Relaxed structures from a DFT study of Cd on Ge's site in Ge4Se3S (P-1)

They can include metastable forms and reference structures, such as a clean host or a free molecule. Learned potentials proposed many of the starting structures, and made any amorphous part.

A periodic cell (CdGe71S18Se54, charge -2), relaxed in r2SCAN+rVV10:
144
Lattice="7.2487 8.5952 -10.8559 7.1351 8.7137 10.8612 10.3895 -8.62 10.8881" pbc="T T T"
S 5.545 6.399 -7.057
Se 7.924 9.259 -7.062
Ge 7.958 6.731 -6.758
Ge 7.535 4.641 -4.087
Ge 13.44 4.635 -4.07
Ge 10.008 7.622 -4.115
Ge 12.324 10.44 -4.089
Se 9.17 10.838 -3.873
Se 10.067 5.061 -3.83
S 6.559 7.774 -3.836
S 12.393 8 -3.784
Se 4.699 2.16 -1.627
Se 10.581 2.175 -1.624
Se 7.129 5.033 -1.584
Se 12.981 5.098 -1.592
Se 9.485 7.961 -1.641
Se 11.959 10.866 -1.585
Ge 6.945 7.6 -1.495
Ge 8.054 1.815 -1.425
Ge 13.936 1.841 -1.36
Ge 2.167 1.871 -1.41
Ge 12.836 7.644 -1.422
Ge 9.414 10.515 -1.406
Ge 11.804 13.403 -1.407
Ge 4.622 4.689 -1.316
Ge 10.472 4.713 -1.337
Ge 6.08 1.048 1.357
Ge 11.925 1.047 1.429
Ge 17.785 1.17 1.363
Ge 10.854 6.84 1.375
Ge 16.76 6.886 1.413
Ge 15.678 12.619 1.36
Ge 8.499 3.915 1.452
Ge 13.314 9.7 1.455
Se 3.565 0.715 1.614
Se 9.389 0.692 1.609
Ge 14.432 3.917 1.557
Se 8.344 6.463 1.627
Se 14.24 6.462 1.639
Se 16.623 9.454 1.59
Se 13.167 12.237 1.633
Se 15.556 15.151 1.602
Se 5.975 3.586 1.654
Se 11.87 3.596 1.677
Se 10.777 9.381 1.655
Se 15.32 0.755 1.805
Se 17.667 3.61 1.932
S 4.126 -2.182 3.793
S 9.979 -2.226 3.814
Se 6.471 0.716 3.845
S 3.069 3.567 3.813
S 8.94 3.552 3.815
S 7.846 9.346 3.786
S 13.765 9.326 3.816
Se 12.194 0.725 3.908
Se 5.378 6.495 3.853
Se 11.272 6.501 3.866
Se 17.087 6.726 3.887
Se 10.193 12.288 3.854
Se 16.061 12.292 3.855
S 14.665 3.63 3.981
Ge 6.505 -1.817 4.137
Ge 3.151 1.126 4.111
Ge 9.018 1.115 4.114
Ge 5.43 3.933 4.138
Ge 7.902 6.917 4.112
Ge 13.811 6.912 4.119
Ge 10.227 9.733 4.127
Ge 16.173 9.673 4.101
Ge 12.727 12.701 4.118
Ge 18.564 12.704 4.13
Ge 12.348 -1.784 4.181
Ge 11.316 3.94 4.15
Ge 19.571 6.968 4.168
Ge 14.845 1.283 4.419
Ge 16.886 3.935 4.826
Cd 16.843 1.747 6.483
Ge 10.973 1.795 6.742
Ge 13.42 4.741 6.706
Ge 19.42 4.706 6.747
Ge 7.584 4.779 6.739
Ge 15.803 7.578 6.685
Ge 12.377 10.541 6.746
Ge 12.051 -3.973 6.793
Ge 14.606 -1.087 6.754
Ge 8.657 -1 6.757
Ge 9.898 7.596 6.754
Ge 21.665 7.58 6.786
Ge 18.262 10.545 6.759
Se 7.635 2.239 7.022
Se 13.488 2.195 7.04
S 15.829 5.126 7.009
Se 12.416 7.989 7.03
Se 18.316 7.99 7.044
Se 14.569 -3.624 7.063
Se 8.711 -3.548 7.076
S 11.034 -0.63 7.1
S 9.965 5.174 7.083
S 21.786 5.171 7.11
S 14.751 10.913 7.081
S 20.641 10.925 7.123
Se 14.031 -0.675 9.241
Se 8.118 -0.634 9.229
Se 16.429 2.236 9.242
Se 10.548 2.265 9.238
Se 7.075 5.145 9.228
Se 12.957 5.098 9.207
Se 18.822 5.086 9.235
Se 15.351 7.99 9.203
Se 9.449 8.053 9.242
Se 9.218 -6.429 9.262
Se 11.625 -3.521 9.292
Se 21.212 8.021 9.287
Ge 10.421 4.793 9.446
Ge 11.506 -0.974 9.471
Ge 8.035 1.909 9.511
Ge 16.308 4.705 9.464
Ge 12.859 7.628 9.521
Ge 18.703 7.618 9.545
Ge 6.948 7.682 9.524
Ge 9.128 -3.894 9.591
Ge 13.972 1.865 9.56
Ge 15.324 -1.793 12.25
Ge 14.295 4 12.237
Ge 11.914 1.13 12.292
Ge 17.801 1.089 12.292
Ge 20.176 4.036 12.252
Ge 10.831 6.895 12.279
Ge 16.703 6.867 12.302
Ge 22.595 6.964 12.349
Ge 12.87 -4.681 12.357
Se 12.819 -2.128 12.542
Se 15.274 0.755 12.527
Se 17.665 3.632 12.518
Se 11.788 3.666 12.491
Se 14.183 6.529 12.512
Se 20.066 6.57 12.562
S 12.366 0.801 14.667
Se 14.705 3.659 14.735
Ge 14.742 1.11 15.004
Ge 17.223 4.075 15.004
Ge 16.867 1.951 17.629
Se 16.934 -0.595 17.905
S 19.245 2.319 17.96

A periodic cell (CdGe31S8Se24), relaxed in HSE06:
64
Lattice="-11.7588 0.0165 -0.0215 3.5389 -2.9523 -10.8487 -3.7098 -11.5476 0.0072" pbc="T T T"
Ge -11.736 -13.425 -9.515
Ge -5.87 -13.42 -9.52
Ge -3.471 -10.537 -9.495
Ge -1.099 -7.668 -9.52
Ge -6.975 -7.634 -9.546
Ge -4.529 -4.771 -9.455
Ge -9.321 -10.548 -9.447
Ge 1.357 -4.82 -9.427
Se -8.36 -13.786 -9.198
Se -2.473 -13.822 -9.196
Se -5.978 -10.898 -9.232
Se -0.084 -10.913 -9.167
Se -9.47 -8.018 -9.231
Se -3.598 -8.012 -9.237
Se -7.049 -5.114 -9.213
Se -1.162 -5.145 -9.214
S -8.86 -10.902 -7.088
S -3.045 -10.902 -7.13
S -9.965 -5.153 -7.086
S -4.065 -5.141 -7.084
Se -6.547 -7.976 -7.041
Se -0.677 -8.021 -7.002
Se -7.59 -2.224 -7.033
Se -1.708 -2.216 -7.001
Ge -2.933 -13.3 -6.753
Ge -8.791 -13.305 -6.709
Ge -6.484 -10.511 -6.742
Ge -0.679 -10.536 -6.729
Ge -9.9 -7.56 -6.731
Ge -4.029 -7.546 -6.734
Ge -7.58 -4.766 -6.722
Ge -1.683 -4.774 -6.729
Ge -3.049 -1.167 -4.175
Ge -10.206 -9.698 -4.132
Ge -4.343 -9.743 -4.089
Ge -2.045 -6.964 -4.124
Ge -7.916 -6.914 -4.139
Ge 0.402 -4.022 -4.124
Ge -5.441 -3.942 -4.147
Cd -8.95 -1.197 -4.121
Se -10.064 -12.202 -3.943
Se -5.401 -6.484 -3.854
S -9.002 -3.734 -3.893
Se -4.213 -12.272 -3.773
S -7.838 -9.311 -3.795
Se -11.304 -6.528 -3.836
S -3.059 -3.567 -3.797
S -1.981 -9.362 -3.72
Se -11.858 -3.577 -1.65
Se -6.009 -3.56 -1.689
Se -3.528 -0.688 -1.681
Se -10.763 -9.371 -1.638
Se -4.892 -9.346 -1.623
Se -8.355 -6.46 -1.645
Se -2.495 -6.447 -1.641
Se -9.484 -0.622 -1.556
Ge -8.545 -3.925 -1.526
Ge -6.043 -1.024 -1.451
Ge -13.286 -9.666 -1.359
Ge -7.405 -9.703 -1.439
Ge -4.989 -6.813 -1.357
Ge -2.617 -3.911 -1.428
Ge -10.849 -6.85 -1.336
Ge -0.185 -1.066 -1.26

A periodic cell (CdGe31S8Se24, charge -1, net moment 1 μB), relaxed in HSE06:
64
Lattice="-11.7588 0.0165 -0.0215 3.5389 -2.9523 -10.8487 -3.7098 -11.5476 0.0072" pbc="T T T"
Ge -11.736 -13.429 -9.568
Ge -6.982 -7.666 -9.56
Ge -5.849 -13.446 -9.509
Ge -3.452 -10.548 -9.476
Ge -1.085 -7.638 -9.496
Ge -4.53 -4.789 -9.488
Ge -9.343 -10.566 -9.445
Ge 1.356 -4.776 -9.44
Se -8.356 -13.805 -9.246
Se -2.46 -13.798 -9.172
Se -5.96 -10.91 -9.24
Se -9.476 -8.033 -9.226
Se -3.587 -8.017 -9.232
Se -7.047 -5.142 -9.248
Se -1.165 -5.108 -9.217
Se -0.085 -10.937 -9.139
S -8.842 -10.942 -7.093
S -3.036 -10.892 -7.093
Se -6.545 -7.995 -7.057
S -9.948 -5.139 -7.098
S -4.078 -5.146 -7.107
Se -7.549 -2.264 -7.091
Se -0.683 -7.966 -6.995
Se -1.762 -2.2 -7.006
Ge -6.474 -10.533 -6.756
Ge -7.555 -4.785 -6.755
Ge -8.742 -13.355 -6.747
Ge -2.918 -13.262 -6.656
Ge -9.922 -7.539 -6.726
Ge -4.033 -7.547 -6.741
Ge -1.703 -4.746 -6.731
Ge -0.698 -10.554 -6.641
Cd -12.701 -12.675 -4.416
Ge -11.289 -4.009 -4.158
Ge -10.163 -9.756 -4.132
Ge -4.364 -9.725 -4.116
Ge -7.923 -6.91 -4.115
Ge -2.052 -6.938 -4.129
Ge -5.46 -3.921 -4.125
Ge -3.119 -1.119 -4.138
Se -10.035 -12.242 -3.897
S -8.95 -3.736 -3.882
Se -4.289 -12.254 -3.812
S -7.808 -9.313 -3.773
S -1.996 -9.326 -3.77
Se -11.301 -6.535 -3.846
Se -5.409 -6.469 -3.841
S -3.082 -3.534 -3.792
Se -10.751 -9.384 -1.653
Se -11.847 -3.571 -1.677
Se -6.005 -3.562 -1.665
Se -9.456 -0.645 -1.692
Se -4.872 -9.336 -1.633
Se -8.355 -6.468 -1.623
Se -2.491 -6.429 -1.637
Se -3.523 -0.679 -1.632
Ge -8.546 -3.911 -1.54
Ge -13.277 -9.717 -1.408
Ge -7.385 -9.697 -1.409
Ge -2.608 -3.893 -1.435
Ge -6.049 -1.019 -1.421
Ge -10.848 -6.866 -1.347
Ge -4.979 -6.808 -1.346
Ge -0.138 -1.051 -1.313

A periodic cell (CdGe31S8Se24, charge -2), relaxed in HSE06:
64
Lattice="-11.7588 0.0165 -0.0215 3.5389 -2.9523 -10.8487 -3.7098 -11.5476 0.0072" pbc="T T T"
Ge -11.773 -13.41 -9.581
Ge -6.99 -7.708 -9.558
Ge -5.856 -13.476 -9.505
Ge -1.06 -7.57 -9.461
Ge -4.56 -4.808 -9.523
Ge -9.386 -10.588 -9.427
Ge -3.403 -10.571 -9.411
Ge 1.325 -4.673 -9.445
Se -8.39 -13.825 -9.319
Se -5.923 -10.917 -9.262
Se -7.07 -5.186 -9.287
Se -9.478 -8.05 -9.224
Se -3.561 -8.024 -9.236
Se -1.2 -5.024 -9.249
Se -2.478 -13.732 -9.102
Se -0.096 -10.952 -9.038
S -8.8 -10.997 -7.097
Se -6.532 -8.027 -7.066
S -4.128 -5.16 -7.135
S -9.942 -5.095 -7.113
Se -7.513 -2.312 -7.143
S -3.065 -10.83 -6.991
Se -0.685 -7.812 -6.996
Se -1.916 -2.183 -7.035
Ge -6.445 -10.577 -6.788
Ge -4.034 -7.548 -6.765
Ge -7.544 -4.796 -6.799
Ge -1.762 -4.696 -6.761
Ge -4.969 -1.881 -6.814
Ge -9.962 -7.479 -6.736
Ge -2.922 -13.141 -6.42
Ge -0.778 -10.561 -6.417
Cd -12.681 -12.662 -4.468
Ge -4.359 -9.728 -4.172
Ge -2.027 -6.943 -4.188
Ge -11.25 -4.018 -4.171
Ge -6.872 -12.665 -4.139
Ge -10.12 -9.787 -4.134
Ge -7.921 -6.916 -4.108
Ge -5.487 -3.922 -4.121
Se -10.003 -12.265 -3.86
Se -4.312 -12.262 -3.864
Se -11.285 -6.543 -3.853
S -8.919 -3.76 -3.861
S -7.775 -9.323 -3.756
S -1.972 -9.34 -3.848
Se -5.412 -6.469 -3.828
S -3.108 -3.528 -3.8
Se -10.744 -9.395 -1.664
Se -4.829 -9.352 -1.665
Se -2.475 -6.437 -1.669
Se -11.85 -3.572 -1.696
Se -6.009 -3.572 -1.655
Se -9.444 -0.656 -1.698
Se -8.347 -6.491 -1.608
Se -3.498 -0.685 -1.622
Ge -8.546 -3.933 -1.529
Ge -13.273 -9.732 -1.446
Ge -7.341 -9.71 -1.387
Ge -2.608 -3.903 -1.445
Ge -6.033 -1.027 -1.389
Ge -10.841 -6.881 -1.344
Ge -4.946 -6.829 -1.336
Ge -0.125 -1.05 -1.344

A periodic cell (CdGe31S8Se24), relaxed in DD-RSH-CAM:
64
Lattice="-11.7588 0.0165 -0.0215 3.5389 -2.9523 -10.8487 -3.7098 -11.5476 0.0072" pbc="T T T"
Ge -6.976 -7.635 -9.558
Ge -11.736 -13.426 -9.525
Ge -5.87 -13.422 -9.531
Ge -9.318 -10.55 -9.451
Ge -3.469 -10.539 -9.501
Ge -1.1 -7.668 -9.531
Ge -4.527 -4.773 -9.459
Ge 1.36 -4.824 -9.43
Se -8.363 -13.785 -9.195
Se -2.476 -13.823 -9.198
Se -5.98 -10.897 -9.234
Se -0.085 -10.91 -9.168
Se -9.473 -8.017 -9.231
Se -3.601 -8.012 -9.236
Se -7.052 -5.113 -9.212
Se -1.163 -5.143 -9.215
S -8.86 -10.9 -7.084
S -3.049 -10.901 -7.128
S -9.966 -5.152 -7.081
S -4.065 -5.139 -7.079
Se -6.55 -7.973 -7.041
Se -0.682 -8.019 -7.001
Se -7.592 -2.222 -7.034
Se -1.713 -2.213 -6.999
Ge -8.791 -13.303 -6.697
Ge -2.936 -13.3 -6.749
Ge -6.484 -10.51 -6.734
Ge -0.681 -10.534 -6.724
Ge -9.901 -7.559 -6.72
Ge -4.029 -7.545 -6.723
Ge -7.581 -4.765 -6.711
Ge -1.683 -4.774 -6.719
Ge -5.44 -3.941 -4.154
Cd -8.97 -1.179 -4.152
Ge -3.05 -1.168 -4.186
Ge -10.205 -9.703 -4.14
Ge -4.344 -9.742 -4.098
Ge -2.045 -6.967 -4.134
Ge -7.916 -6.914 -4.15
Ge 0.408 -4.022 -4.132
Se -10.06 -12.209 -3.94
Se -5.397 -6.487 -3.855
S -8.997 -3.732 -3.894
Se -4.209 -12.274 -3.771
S -7.837 -9.311 -3.8
Se -11.301 -6.531 -3.836
S -3.058 -3.569 -3.802
S -1.981 -9.365 -3.722
Se -6.005 -3.562 -1.685
Se -3.522 -0.69 -1.68
Se -10.762 -9.373 -1.636
Se -4.891 -9.347 -1.622
Se -8.351 -6.462 -1.644
Se -2.492 -6.447 -1.641
Se -11.856 -3.579 -1.649
Se -9.475 -0.625 -1.553
Ge -8.546 -3.924 -1.521
Ge -13.288 -9.668 -1.353
Ge -7.407 -9.701 -1.436
Ge -2.619 -3.909 -1.424
Ge -6.04 -1.024 -1.44
Ge -10.847 -6.849 -1.325
Ge -4.988 -6.811 -1.348
Ge -0.18 -1.065 -1.248

A periodic cell (CdGe31S8Se24, charge -1, net moment 1 μB), relaxed in DD-RSH-CAM:
64
Lattice="-11.7588 0.0165 -0.0215 3.5389 -2.9523 -10.8487 -3.7098 -11.5476 0.0072" pbc="T T T"
Ge -11.736 -13.431 -9.579
Ge -6.983 -7.666 -9.571
Ge -5.851 -13.446 -9.519
Ge -3.451 -10.55 -9.485
Ge -1.088 -7.638 -9.507
Ge -4.526 -4.791 -9.491
Ge -9.34 -10.568 -9.449
Ge 1.359 -4.78 -9.445
Se -8.36 -13.804 -9.244
Se -2.464 -13.798 -9.178
Se -5.963 -10.908 -9.243
Se -9.479 -8.033 -9.226
Se -3.591 -8.015 -9.232
Se -7.048 -5.14 -9.248
Se -1.166 -5.105 -9.219
Se -0.087 -10.935 -9.143
S -8.844 -10.941 -7.088
S -3.04 -10.89 -7.095
Se -6.548 -7.992 -7.058
S -9.95 -5.139 -7.094
S -4.078 -5.144 -7.101
Se -7.554 -2.261 -7.09
Se -0.688 -7.965 -6.995
Se -1.765 -2.195 -7.005
Ge -8.743 -13.353 -6.736
Ge -2.923 -13.263 -6.658
Ge -6.475 -10.533 -6.748
Ge -9.921 -7.539 -6.715
Ge -4.033 -7.545 -6.729
Ge -7.555 -4.785 -6.745
Ge -1.702 -4.747 -6.721
Ge -0.7 -10.55 -6.641
Cd -12.706 -12.669 -4.419
Ge -11.286 -4.01 -4.167
Ge -10.162 -9.757 -4.14
Ge -4.365 -9.725 -4.125
Ge -7.923 -6.91 -4.126
Ge -2.052 -6.94 -4.14
Ge -5.46 -3.92 -4.133
Ge -3.119 -1.12 -4.149
Se -10.028 -12.247 -3.893
S -8.946 -3.738 -3.883
Se -4.284 -12.257 -3.811
S -7.806 -9.312 -3.778
S -1.996 -9.329 -3.774
Se -11.298 -6.538 -3.847
Se -5.405 -6.472 -3.842
S -3.081 -3.536 -3.796
Se -10.749 -9.386 -1.652
Se -11.846 -3.573 -1.676
Se -6.003 -3.565 -1.663
Se -9.45 -0.646 -1.677
Se -4.871 -9.337 -1.633
Se -8.35 -6.47 -1.623
Se -2.488 -6.429 -1.637
Se -3.516 -0.68 -1.632
Ge -8.547 -3.91 -1.535
Ge -13.279 -9.713 -1.402
Ge -7.388 -9.695 -1.405
Ge -2.611 -3.89 -1.431
Ge -6.045 -1.02 -1.409
Ge -10.846 -6.865 -1.335
Ge -4.978 -6.806 -1.336
Ge -0.137 -1.052 -1.3

A periodic cell (CdGe31S8Se24, charge -2), relaxed in DD-RSH-CAM:
64
Lattice="-11.7588 0.0165 -0.0215 3.5389 -2.9523 -10.8487 -3.7098 -11.5476 0.0072" pbc="T T T"
Ge -11.775 -13.41 -9.59
Ge -6.992 -7.708 -9.569
Ge -5.859 -13.476 -9.517
Ge -1.065 -7.571 -9.475
Ge -4.556 -4.809 -9.525
Ge 1.329 -4.678 -9.451
Ge -9.382 -10.59 -9.431
Ge -3.402 -10.572 -9.421
Se -8.394 -13.823 -9.316
Se -5.926 -10.916 -9.265
Se -7.07 -5.184 -9.287
Se -1.2 -5.022 -9.252
Se -9.483 -8.05 -9.223
Se -3.566 -8.022 -9.237
Se -2.485 -13.732 -9.112
Se -0.097 -10.946 -9.045
S -8.802 -10.997 -7.093
Se -6.535 -8.024 -7.067
S -4.129 -5.158 -7.128
S -9.945 -5.095 -7.109
Se -7.52 -2.305 -7.139
S -3.068 -10.83 -6.994
Se -0.69 -7.813 -6.999
Se -1.915 -2.177 -7.035
Ge -6.446 -10.577 -6.78
Ge -4.034 -7.547 -6.754
Ge -7.545 -4.793 -6.79
Ge -1.761 -4.697 -6.751
Ge -4.969 -1.88 -6.802
Ge -9.96 -7.479 -6.724
Ge -2.935 -13.147 -6.428
Ge -0.778 -10.549 -6.421
Cd -12.678 -12.663 -4.456
Ge -4.36 -9.729 -4.183
Ge -2.028 -6.946 -4.199
Ge -11.247 -4.019 -4.18
Ge -6.873 -12.666 -4.149
Ge -10.118 -9.788 -4.142
Ge -7.922 -6.916 -4.119
Ge -5.487 -3.921 -4.129
Se -9.993 -12.269 -3.855
Se -4.307 -12.266 -3.864
S -1.972 -9.345 -3.855
Se -11.283 -6.546 -3.853
S -8.914 -3.766 -3.862
S -7.773 -9.323 -3.761
Se -5.41 -6.472 -3.828
S -3.107 -3.529 -3.804
Se -10.743 -9.395 -1.663
Se -4.827 -9.353 -1.665
Se -2.471 -6.438 -1.668
Se -11.849 -3.574 -1.696
Se -6.008 -3.574 -1.653
Se -9.44 -0.656 -1.676
Se -8.342 -6.493 -1.607
Se -3.491 -0.687 -1.621
Ge -8.548 -3.933 -1.523
Ge -13.276 -9.726 -1.44
Ge -7.343 -9.708 -1.383
Ge -2.612 -3.901 -1.441
Ge -6.028 -1.027 -1.375
Ge -10.839 -6.879 -1.333
Ge -4.945 -6.828 -1.325
Ge -0.126 -1.05 -1.33
